r2SCAN+rVV10 gives a-HfO2–Y2O3–Ta2O5 (61.1 mol% HfO2, 25 mol% Y2O3, 13.9 mol% Ta2O5) (remark: a learned potential made the glass) a density of 7.755 g/cm³, a Young's modulus of 127.130 GPa, a mean coordination of the cations of 6.446, a mean bond length of 2.165 Å and a formation energy of -3.644 eV/atom.
r2SCAN gives amorphous Zr55Al27Ni18 (remark: a learned potential made the glass; this method failed its lab check) a total thermal conductivity (600 K) of 8.57 W/(m K).
r2SCAN gives W53Zr28Al14Cu5 metallic glass (at.%) (remark: a learned potential made the glass) a harmonic heat capacity (500 K) of 0.188 J/(g K) and a harmonic heat capacity (600 K) of 0.189 J/(g K).
r2SCAN+rVV10 gives amorphous Ge20Sb5S48Te27 (remark: a learned potential made the glass; its conductivities tend to be high) a Cahill-Pohl minimum thermal conductivity at 300 K of 0.27 W/(m K), a Cahill-Pohl minimum thermal conductivity at high temperature of 0.28 W/(m K), a longitudinal speed of sound of 2.33 km/s and a transverse speed of sound of 1.28 km/s.
r2SCAN+rVV10 predicts that amorphous Si70Sr30 oxynitride with 67% N (remark: a learned potential made the glass) has a Cahill-Pohl minimum thermal conductivity at 300 K of 1.1 W/(m K), a Cahill-Pohl minimum thermal conductivity at high temperature of 1.3 W/(m K), a longitudinal speed of sound of 6.33 km/s and a transverse speed of sound of 3.55 km/s.
r2SCAN+rVV10 gives amorphous Si43H36N21 at 2.066 g/cm³ (remark: a learned potential made the glass) a pressure of 1.5 GPa.
r2SCAN+rVV10 gives a-HfO2–Ta2O5–ZrO2 (66.7 mol% HfO2, 17 mol% Ta2O5, 16.4 mol% ZrO2) (remark: a learned potential made the glass; this method failed its lab check; its conductivities tend to be low) a Allen-Feldman thermal conductivity (100 K) of 0.378 W/(m K), a Allen-Feldman thermal conductivity (150 K) of 0.521 W/(m K), a Allen-Feldman thermal conductivity (200 K) of 0.632 W/(m K), a Allen-Feldman thermal conductivity (250 K) of 0.715 W/(m K), a Allen-Feldman thermal conductivity (400 K) of 0.854 W/(m K) and a Allen-Feldman thermal conductivity (500 K) of 0.898 W/(m K).
r2SCAN+rVV10 predicts that a-B2O3–Al2O3–P2O5 (45 mol% B2O3, 32 mol% Al2O3, 23 mol% P2O5) (remark: a learned potential made the glass) has a harmonic heat capacity (500 K) of 1.06 J/(g K) and a harmonic heat capacity (600 K) of 1.14 J/(g K).
r2SCAN+rVV10 predicts that a-SiO2–CaO (51 mol% SiO2, 49 mol% CaO) (remark: a learned potential made the glass; this method failed its lab check; its conductivities tend to be low) has a Allen-Feldman thermal conductivity (100 K) of 0.460 W/(m K), a Allen-Feldman thermal conductivity (150 K) of 0.614 W/(m K), a Allen-Feldman thermal conductivity (200 K) of 0.710 W/(m K), a Allen-Feldman thermal conductivity (250 K) of 0.774 W/(m K), a Allen-Feldman thermal conductivity (400 K) of 0.880 W/(m K) and a Allen-Feldman thermal conductivity (500 K) of 0.916 W/(m K).
r2SCAN+rVV10 predicts that a-SiO2–CaO (89 mol% SiO2, 11 mol% CaO) (remark: a learned potential made the glass) has a harmonic heat capacity (100 K) of 0.272 J/(g K), a harmonic heat capacity (150 K) of 0.421 J/(g K), a harmonic heat capacity (200 K) of 0.544 J/(g K), a harmonic heat capacity (250 K) of 0.647 J/(g K), a harmonic heat capacity (300 K) of 0.734 J/(g K) and a harmonic heat capacity (400 K) of 0.865 J/(g K).
r2SCAN+rVV10 gives a-La2O3–MgO–SiO2 (47.1 mol% La2O3, 42.6 mol% MgO, 10.3 mol% SiO2) (remark: a learned potential made the glass) an electronic dielectric constant of 3.93 and a static dielectric constant of 22.7.
r2SCAN+rVV10 predicts that a-Si0.58La0.25Al0.17O0.8N0.66 (remark: a learned potential made the glass) has a harmonic heat capacity (100 K) of 0.183 J/(g K), a harmonic heat capacity (150 K) of 0.286 J/(g K), a harmonic heat capacity (200 K) of 0.374 J/(g K), a harmonic heat capacity (250 K) of 0.446 J/(g K), a harmonic heat capacity (300 K) of 0.506 J/(g K) and a harmonic heat capacity (400 K) of 0.593 J/(g K).